Simulation summary

Cu native-oxide surrogate, Cu2O(100) with 5.6 bridging OH per square nanometer, reaction C5H7O2* + H* → Hacac at a full inhibitor layer of acetylacetone (enol) (bound by Hacac + OH* → C5H7O2* + H2O; 2.8 per nm²), surface cell area 1.43 nm² by rev-vdW-DF2//r2SCAN+rVV10 (remark: r2SCAN+rVV10 missed its lab check on layers' densities and losses; the saddle may be that of another motion) → energy barrier 1.81 eV
zinc-blende boron nitride, Co interstitial defect, chemical potentials referenced to the elemental phases by HSE (remark: a lower state may be missing; a hybrid suits this metal reservoir poorly; not checked against measurements) → E_form (EF at midgap) 11.95 eV, most stable charge state with the Fermi level at midgap 1 e, E_f(q = +2, EF = E_VBM) 8.03 eV, E_f(q = +1, EF = E_VBM) 9.06 eV, E_f(q = 0, EF = E_VBM) 12.71 eV, E_f(q = -1, EF = E_VBM) 16.86 eV
Si3N4/GaN (polar faces), N vacancy (charge -1; 3.7 Å into the amorphous Si3N4 from the interface at the Ga face (0001) of GaN; nearest its centre are Si at 0.8 Å, Si at 1.9 Å and Si at 2.1 Å) in a stack by PBEsol on HSE06 geometries (remark: atoms' shifts narrowly missed their lab check; one small model of the interface; includes a wider rearrangement of the stack; atoms move off their sites) → defect-induced initial-state Si 2p binding-energy shift for one atom 3.3 Å from the defect center (higher-valued of 2 site types at that distance) -0.36 eV, initial-state shift in the 2p binding energy of one silicon atom caused by the defect centered 3.4 Å away -0.34 eV, defect-induced ΔEB(N 1s) (initial state, one atom 3.5 Å from the defect center, lower of 2 distinct values there) -0.46 eV, defect-induced initial-state N 1s binding-energy shift for one atom 3.5 Å from the defect center (higher-valued of 2 site types at that distance) -0.31 eV
4H-silicon carbide, Co-on-C substitution, 4H phase, k site of the C sublattice, net charge -1, off-center relaxation of Co to a vacancy–interstitial-type geometry by HSE06 (partly with r2SCAN force constants) + T-matrix (remark: not checked against measurements; the defect's scattering is probably a little low; a weak resonance can come from the cell's size; from a small supercell, whose images affect the defect strongly) → resonance frequency for phonon scattering 5.2 THz